We ran RPBE//rev-vdW-DF2 on adsorbed SiH(CH3)2 on Pt(111) (remark: the same calculation in rev-vdW-DF2 missed its lab check; some starts fell apart, so it may be short-lived) and found that its formation energy w.r.t. CH4(g) + SiH4(g) + H2(g) is 0.00 eV.
We ran rev-vdW-DF2 on RhCl(CO)2 on Rh(111) with 6.0 preadsorbed O atoms per nm² (slab area 1.01 × 10⁻¹⁴ cm² per cell) (remark: this method missed its lab check on clean surfaces) and found that its E_ads (negative if bound) is -2.50 eV and its change in adsorption energy relative to the clean surface (positive = weaker binding) is 1.07 eV.
We ran rev-vdW-DF2 on the band of the twist of SiH2 bonded to two Si (mixed with the rock of SiH3 bonded to Si; one mode per cell) at the reacting site before the step Si2H5* → SiH* + SiH4(g) (at two bonded surface atoms (Si-Si2H5 and Si-H)) on otherwise H-passivated (110) surface of Si (computational cell 1.3 nm² in area) and found that its harmonic normal-mode frequency is 658 cm-1.
We ran r2SCAN-D4//ωB97X-D3(BJ) on the gas-phase dissociative electron attachment e⁻ + Te(SiMe3)2 → Te(SiMe3) + SiMe3⁻ (remark: not checked against measurements) and found that its minimum energy thermochemically required for the reaction at 0 K is 2.11 eV.
We ran DFT-r2SCAN on an O atom (of a hydroxyl; neighbours Ga at 1.83 Å (which has 4 O); H at 0.969 Å; 0.97 Å from the defect) at interstitial H (charge -1; as a hydroxyl; nearest metals Ga at 2.3 Å, Ga at 2.8 Å, In at 3.3 Å, In at 3.3 Å and In at 3.6 Å) in amorphous InGaZnO4 (cooled at 270 K/ps) (remark: not checked against measurements; a learned potential made the glass; metals trap two of the electrons, and in HSE06 such forms are almost never as stable as charge +1; without the cell's charged background, about 0.2 eV higher per unit of positive charge; with the core hole its sign may differ) and found that its initial-state ΔBE(O 1s) vs. the O mean in the defect-free film is -0.09 eV and its initial-state O 1s core-level binding energy shift relative to the same atom in the defect-free structure is -0.06 eV.
When Hf0.5Zr0.5O2:Mg (Pca2₁, 3.12% cation-site substitution, 1.56% of O sites vacant for charge balance) (Zr16Hf15MgO63 SQS supercell, one configuration, matched to the polar phase's (111) plane at -1% biaxial strain, own lowest-energy orientation) is calculated with r2SCAN+rVV10, the ECN of O is 3.4 and the average bond length of O is 2.128 angstrom.
We ran HSE06-D3//r2SCAN+rVV10 on AlMe2(OiPr) adsorbed on bare Si0.5Ge0.5(100), with buckled dimers (p(2×2)) (coverage 0.82 per nm², reacted: split into AlC4H10O (on Ge and Si) and CH3 (on Si), 1 Al-C bond opened) (remark: the same calculation in r2SCAN+rVV10 missed its lab check; one random arrangement of the alloy; counts from the monomer, though the vapour can be largely dimers; other products may be lower) and found that its reactive chemisorption energy, gas-phase reference (negative = exothermic) is -3.41 eV.
We ran r2SCAN+rVV10 on a single Ru atom adsorbed on Ta(100) and found that its nearest Ta neighbor distance in the transition-state geometry of the most favorable hop is 2.33 angstrom, its height above the topmost atom of the clean surface at the saddle point of the lowest-barrier hop is 0.93 angstrom, its q_Bader(TS), lowest-barrier hop is -1.16 e and its absolute Hirshfeld spin moment of the adatom at the saddle point of the easiest hop is 0.34 μ_B.
We ran DFT-r2SCAN on an interstitial H atom neighboring an interstitial H atom in cubic BAs (space group F-43m) (charge 0, C3v symmetry, local vibrational mode: the highest of 6, mainly a stretch of B-H) (remark: the cell may be too small) and found that its anharmonic fundamental frequency in the independent-mode approximation is 2519 cm-1, its first overtone ν_02 (anharmonic) is 4935 cm-1, its anharmonic v = 0 → 1 transition wavenumber on deuteration (H → D) is 1863 cm-1, its ν(H)/ν(D) (anharmonic) is 1.352 and its relative anharmonic shift from the harmonic wavenumber is -3.9 %.
When the gas-phase dissociative electron attachment e⁻ + BCl2(SMe) → BCl(SMe)⁻ + Cl is calculated with CCSD(T)//ωB97X-D3(BJ) (remark: not checked against measurements), the minimum energy thermochemically required for the reaction at 0 K is 3.87 eV.
When ZrO2:Sr (Pca2₁, 3.12% cation-site substitution, 1.56% of O sites vacant for charge balance) (Zr31SrO63 SQS supercell, one configuration, matched to the polar phase's (111) plane at -2% biaxial strain, own lowest-energy orientation) is calculated with r2SCAN+rVV10, the volume per cation is 33.37 Å^3 and the in-plane film stress, averaged over the two in-plane directions (tensile > 0) is -7.8 GPa.
We ran PBEsol on r2SCAN geometries on W_Ni at the (110) APB in NiAl (space group Pm-3m) (R = 1/2[1-11], after in-plane sliding away from the ideal structure) (remark: not checked against measurements) and found that its ΔE_seg (site adjacent to the fault plane, nearest position, negative = segregation favored) is -0.238 eV.
When adsorbed Ru(CO) on Ru(0001) is calculated with rev-vdW-DF2 (remark: this method missed its lab check), the formation energy ΔE_f with respect to solid ruthenium and gaseous CH4, H2O and H2 is 2.26 eV.
When Pd9Si2 (space group Pnma) is calculated with r2SCAN+rVV10//rev-vdW-DF2 (remark: counts from a falsely ferromagnetic state of an element), the ΔH_f is -0.5 eV/atom.
We ran harmonic transition-state theory on RPBE//rev-vdW-DF2 on CCNC(a) → C2(a) + CN(a), CoAl(110), Al/Co termination and found that its log10 of the forward rate coefficient in s⁻¹ at 200 °C is 3.4, its log10 of the forward rate coefficient in s⁻¹ at 300 °C is 5.0 and its log10 of the forward rate coefficient in s⁻¹ at 400 °C is 6.1.
We ran PBEsol on HSE06 geometries on interstitial H (charge +1; 0.9 Å into the Si from the interface; nearest its centre are H at 0.0 Å, Si at 1.5 Å and O at 2.4 Å) in a stack of Si4O5N2-covered Si(001) (remark: atoms' shifts narrowly missed their lab check; one small model of the interface) and found that its defect-induced Si 2p core-level binding energy shift (initial-state approximation, single atom at 2.7 Å from the defect centre, higher-valued of 2 groups there) is 1.01 eV, its initial-state contribution to the defect-induced Si 2p binding-energy shift of an atom 2.9 Å from the defect's center is 0.21 eV, its initial-state contribution to the defect-induced Si 2p binding-energy shift of an atom 3.0 Å from the defect's center is 0.25 eV, its initial-state contribution to the defect-induced Si 2p binding-energy shift of an atom 3.1 Å from the defect's center is 0.20 eV, its initial-state contribution to the defect-induced Si 2p binding-energy shift of an atom 3.2 Å from the defect's center is 0.34 eV and its initial-state contribution to the defect-induced O 1s binding-energy shift of an atom 3.2 Å from the defect's center is 0.33 eV.
When the reaction N2* → 2 N* on Co/Si-terminated CoSi(100) precovered with 9.4 SiCl per nm² (slab area 1.17 × 10⁻¹⁴ cm² per cell) is calculated with r2SCAN+rVV10//rev-vdW-DF2 (remark: not checked against measurements; the slab's lower magnetic state isn't used), the energy of reaction with all species adsorbed separately is 1.23 eV.
We ran r2SCAN with semicore states on a Ga atom (bonded to 5 O at 1.85 to 2.02 Å) (the 3rd highest in coupling of 3 such) in amorphous Ga2O3 (quenched, defect-free, sample ID 2) (remark: such values missed their lab check; a learned potential made the glass) and found that its ⁷¹Ga quadrupolar coupling constant C_Q is -16.7 MHz.
When SiCl4 on clean InP(110) (0.68 intact molecules per nm²) is calculated with rev-vdW-DF2//r2SCAN+rVV10 (remark: the same calculation in r2SCAN+rVV10 missed its lab check; at best metastable, as a reacted form is lower in r2SCAN+rVV10), the adsorption energy E_ads (negative = exothermic) is -0.44 eV.
We ran r2SCAN+rVV10 on the reaction O-AlEt2* + H2O → O-AlEt(OH)* + C2H6 (co-reactant's ligand exchange; following O-H* + AlEt3 → O-AlEt2* + C2H6; the grafted Al is bonded to one O and one OH of the surface) on OH-terminated α-cristobalite SiO2(101), 4.9 single SiOH/nm² (slab model with a 1.63 nm² lateral cell) and found that its ΔE_ZPE of the intrinsic activation barrier (adsorbed state → TS) is -0.13 eV, its ZPE correction to the transition state energy, referenced to the separated reactants is -0.02 eV, its ZPE(adsorbed state before reaction) − ZPE(separated reactants) is 0.11 eV and its zero-point energy correction to the reaction energy from the separated reactants to the separated products is 0.06 eV.
We ran r2SCAN+rVV10 on an unsupported 8-cation-layer (101) slab cleaved from ferroelectric o-HfO2 (Pca21) (c-axis polarization, per 36 Å² cell: 2 extra F⁻ on the positive side, 2 F in place of O on the negative side) (remark: the same calculation in HSE06 missed its lab check; it may have no barrier to the lower form; only metastable; the k-mesh can miss a band edge) and found that its IE from the bulk valence band edge (P⁺ face) is 7.39 eV and its bulk-referenced ionization potential of the negatively polarized surface is 6.92 eV.
We ran optB88-vdW//rev-vdW-DF2 on the surface reaction (CH3)3CNH2* → CH3C(CH3)CH3* + NH2* on the N termination of ε-phase TaN(10-11) (remark: the same calculation in rev-vdW-DF2 missed its lab check; further bonds break past the saddle) and found that its barrier height from the adsorbed reactant to the transition state is 1.13 eV and its transition-state energy relative to the gas-phase reactant is -0.94 eV.
We ran transition-state theory on optB88-vdW//r2SCAN+rVV10 on the reaction [C2H5O]* + MoO2Cl2 → Cl* + [C2H5O]MoO2Cl at a full inhibitor layer of ethanol (bound by EtOH → C2H5O* + ½ H2; 5.4 per nm²) on bare Co(0001) (1.47 nm² cell, gas at 10 Pa) (remark: not checked against measurements; the separated products may be too high; with estimated vibrations) and found that its Arrhenius activation energy of the gaseous product's desorption step, 400 °C is 1.27 eV and its log10 k_des (k_des in s⁻¹) for the gaseous product at 400 °C is 8.9.
We ran PBEsol on r2SCAN+rVV10 geometries on a zero-bias MIM junction of FE Hf0.5Zr0.5O2(001) (Pca2_1) with W(110) on both sides (8-cation-layer monodomain film, cation-ordered, biaxially strained by +2%, sharp interfaces, bcc W electrodes strained to the film lattice, P referenced to cubic fluorite) (remark: the same calculation in r2SCAN+rVV10 missed its lab check; includes any change in the interface's bonding) and found that its change in electron Schottky barrier height on polarization reversal (P away from minus toward the electrode) is -0.31 eV.
We ran ωB97X-D3(BJ) on the prereaction complex for the ligand exchange RuOF4(g) + AlCl3(g) → RuOClF3(g) + AlCl2F(g) (singlet state) and found that its interatomic distance R(Ru-F) for the bond cleaved during the reaction is 1.96 angstrom, its MBO of the Ru–F bond that breaks in the reaction is 0.49, its interatomic distance R(Al-Cl) for the bond cleaved during the reaction is 2.11 angstrom, its MBO of the Al–Cl bond that breaks in the reaction is 1.12, its Ru–Cl distance (bond formed in the reaction) is 3.53 angstrom and its Ru-Cl Mayer bond order (bond formed by the reaction) is 0.07.
We ran r2SCAN-D4//ωB97X-D3(BJ) on the electron-attachment-induced cleavage of vapor-phase SiF2I2 into neutral SiF2I and the atomic iodine anion (remark: not checked against measurements) and found that its minimum energy thermochemically required for the reaction at 0 K is 0.08 eV.
When the ionizing collision of an electron with a free AsOBr molecule producing AsBr + O⁺ + 2e is calculated with CCSD(T)//ωB97X-D3(BJ) (remark: not checked against measurements), the minimum energy thermochemically required for the reaction at 0 K is 18.66 eV.
We ran HSE06 on r2SCAN geometries on the (110) antiphase boundary in AlSb (space group F-43m) (offset in-plane from the ideal structure, fixed normal stress giving 3% elongation along the normal, incl. work against it, fault separation d = 32 Å) (remark: not checked against measurements) and found that its computed decrease in band gap is 0.299 eV, its valence band edge shift with respect to the perfect crystal is 0.129 eV, its conduction-band-edge shift with respect to the defect-free crystal, ΔE_CBM is -0.170 eV and its computed bandgap of the fault-free crystal is 1.587 eV.
When Sn-for-Ta substitution in amorphous Ru37Ta37N26 (arithmetic mean over sites) is calculated with DFT-r2SCAN (remark: a learned potential made the glass), the net Bader charge of Sn is 0.61 e, the Bader atomic volume of Sn is 16.8 Å^3, the Sn magnetic moment is 0.0 μ_B and the distance between Sn and the closest atom is 2.34 angstrom.
When the gas-phase reaction [GaH2(NEt2)]2 → 2 GaH2(NEt2) is calculated with ωB97M(2)//PBE0-D3(BJ) (remark: not checked against measurements), the dissociation enthalpy ΔH at 298 K is 197.6 kJ mol⁻¹.
When the gas-phase ligand exchange RuF5 + Si2H6 → RuHF4 + SiH3SiH2F is calculated with transition-state theory with Eckart tunneling on ωB97M-V//ωB97X-D3(BJ) (remark: not checked against measurements; in ωB97M-V at 300 °C it's limited by collisions, so only an upper bound; overstated, as the saddle lies below the reactants), the log₁₀[k_∞(100 °C)/(cm³ molec⁻¹ s⁻¹)] is -9.5, the log₁₀[k_∞(200 °C)/(cm³ molec⁻¹ s⁻¹)] is -9.5, the log₁₀[k_∞(300 °C)/(cm³ molec⁻¹ s⁻¹)] is -9.6 and the log₁₀[k_∞(400 °C)/(cm³ molec⁻¹ s⁻¹)] is -10.0.
We ran r2SCAN on r2SCAN+rVV10 geometries on the uncovered (0001) face of rhenium and found that its work function Φ is 5.0 eV.